Computed values

At the BEEF-vdW level, B2 RhIn shows a density of states within about 0.4 eV of the Fermi energy of 0.503 states/eV per atom.
At the vdW-DF3-opt1 level, a neutral Al-on-Pt antisite defect (4-fold site) in Al4 Ca2 Cu1 Pt3 (P4̄m2) (30-atom cell) shows a density of states within about 0.4 eV of the Fermi energy of 0.478 states/eV per atom.